Simulation summary

| compound | space group | case | method | remark | result |
|---|---|---|---|---|---|
| α-cristobalite SiO2(101) surface with 4.9 single silanol groups per nm² | - | band of the Zr-O stretch of OH bonded to Zr (mixed with the bend of OH bonded to Zr; 2 modes per cell) at the reacting site before the step Zr-O-H* + HfCl4 → Zr-O-HfCl3* + HCl (earlier: ZrCl4 binds at O-H and loses Cl as HCl, then H2O replaces the grafted group's Cl with OH, releasing HCl (three times)), supercell cross-section 1.6 nm² | GGA-PBEsol | such values missed their lab check in r2SCAN+rVV10; less sure, as it couples to atoms that were held | harmonic band position averaged over modes with intensities as weights 527 1/cm |
| amorphous In-Ga-Zn oxide (In:Ga:Zn = 5:1:6) | - | O atom (bonded to 3 In and 1 Ga; 3.58 Å from the defect) at interstitial H (charge +1; as a hydroxyl; nearest metals In at 2.6 Å, Zn at 2.7 Å, In at 2.8 Å, In at 2.8 Å and Ga at 2.9 Å) | HSE06 on r²SCAN geometries | such values missed their lab check; a learned potential made the glass | ¹⁷O NMR quadrupolar coupling parameter C_Q 3.64 MHz |
| 4H-SiC | P63mc | pair made of phosphorus at the silicon position and chlorine at the carbon position, 4H polytype, charge -1, spin 1/2, on the hexagonal site of C and the quasi-cubic site of Si, about C1 symmetry, nucleus: Si with 4 C at 1.88 to 1.89 Å, 2.68 Å from the atom with the most spin | r²SCAN on HSE06 geometries | - | net unpaired spin inside the atomic Voronoi polyhedron 0.057 electrons |
| MoO(acac)2(OH) adsorbed on Mo(111) | - | acac: acetylacetonate | rev-vdW-DF2 | close to its periodic image, so may depend on the cell's size | net QTAIM charge on the adsorbate -3.98 e; ΔΦ_ads at an area of 1.55 nm² per adsorbate -0.57 eV; highest unscaled harmonic adsorbate frequency ω_max 3573 1/cm |
| pristine monoclinic HfO2(001) | - | surface Hf atom (bonded to 4 O and 3 H, and to B of the adsorbate; 0.8 Å below the adsorbate-free surface's top heavy atom) beside reacted B2H6 (split into BH2 (on Hf and O) and BH4 (on Hf)), adsorption density 0.95 nm⁻² | HSE06 ΔSCF on r²SCAN+rVV10 geometries | its lab check passed, but had no case like this; the surface is metastable, as it has a lower form; other products may be lower; less sure for a transition metal in a compound | binding energy offset of the hafnium 4f7/2 photoemission peak from the substrate's own peak -0.17 eV |
| Cu | Fm-3m | substitutional germanium, 108-atom host supercell | r²SCAN | - | Bader charge on Ge -0.02 e; minimum Ge-Cu distance 2.55 Å; off-centre shift of germanium relative to its lattice site 0.00 Å; nearest-neighbour coordination of germanium 12; defect relaxation volume 3.5 Å^3; one-third of the trace of the elastic dipole tensor 3.5 eV |
| am-In2O3 | - | O atom (of a hydroxyl; neighbours In at 2.23 Å (which has 5 O), In at 2.31 Å (5 O), In at 2.38 Å (5 O); H at 0.980 Å; 0.98 Å from the defect) at interstitial H (charge +1; as a hydroxyl; nearest metals In at 2.6 Å, In at 2.7 Å, In at 2.8 Å, In at 2.9 Å and In at 2.9 Å), broadening of 1 eV, energy axis shifted so the ZnO peak matches experiment | r²SCAN with half a core hole | not checked against measurements; a learned potential made the glass | maximum cross-section σ_max of the 1st of 2 O K-edge absorption peaks 0.75 Mb; O K-edge XAS intensity at the top of peak 2 of 2 (as a cross section) 1.21 Mb |
| CCHCHCHCO adsorbate on Ir(100) | - | - | RPBE//rev-vdW-DF2 | the same calculation in rev-vdW-DF2 missed its lab check | formation energy E_f with respect to gaseous CH4, H2O and H2 6.61 eV |
| sapphire (Al2O3) | - | pair made of germanium at the aluminum position and fluorine at the oxygen position, charge -1, spin 1/2, about C1 symmetry, nucleus: O with 4 Al at 1.88 to 1.96 Å, 2.91 Å from the atom with the most spin | PBEsol on HSE06 geometries | this charge is never the stable one | isotropic ¹⁷O hyperfine constant A_iso -63.5 MHz; ¹⁷O dipolar hyperfine coupling T (A∥ = a_iso + 2T) -5.18 MHz; nuclear quadrupole coupling constant of ¹⁷O 2.44 MHz; net unpaired spin inside the atomic Voronoi polyhedron 0.056 electrons |
| amorphous In-Ga oxide (In:Ga = 1:2) | - | O atom (bonded to 1 In and 3 Ga; 2.51 Å from the defect) at an O vacancy with one H 2.7 Å away (charge -1; as H on metal; the missing O was bonded to 1 In and 2 Ga; the metals nearest to the vacant site are Ga at 0.8 Å, In at 2.3 Å, Ga at 2.8 Å, Ga at 3.2 Å and Ga at 3.5 Å) | r²SCAN | such values missed their lab check; a learned potential made the glass; metals trap two of the electrons, and in HSE06 such forms are almost never as stable as charge +1 | ¹⁷O NMR quadrupolar coupling parameter C_Q 2.62 MHz; electric-field-gradient (EFG) asymmetry η 0.79 |
| amorphous Hf2Si2O5N2 | - | reaction Hf-N + H2 → Hf-H + H-N of one molecule with one Hf-N bond, at one 2.41 Å bond picked as typical, with the attacked Hf bonded to 5 O and 3 N, and the leaving N to 2 Si and 2 Hf at angles of 90°, 97° and 129° to the bond | r²SCAN+rVV10 | a learned potential made the glass; other bonds change too; the attacked bond doesn't fully break; the search may have missed a lower form; the product is barely a minimum | ZPE correction to the reaction energy (from the gas-phase molecule and pristine glass) 0.23 eV |
| interstitial H in amorphous In-Al oxide (In:Al = 2:1) | - | charge -1, with H bonded to In at 1.80 Å, In at 2.02 Å, and 2.37 Å from the nearest O | r²SCAN | a learned potential made the glass; this method's wavenumbers just missed their lab check | highest harmonic vibrational frequency of H 1589 1/cm; Bader charge of H -0.42 e |